Simulation summary

Compound  System  Functional  Remark  C_Q (e²qQ/h) of ¹⁷O [MHz]
amorphous In-Ga-Zn oxide (In:Ga:Zn = 5:1:3)  O atom (bonded to 1 In and 3 Zn; 2.95 Å from the defect) at interstitial H (charge +1; as a hydroxyl; nearest metals Zn at 2.6 Å, In at 2.8 Å, Zn at 2.8 Å, In at 2.9 Å and Ga at 3.0 Å)  LAK on r2SCAN geometries  such values missed their lab check; a learned potential made the glass; includes a lasting rearrangement of the glass  1.66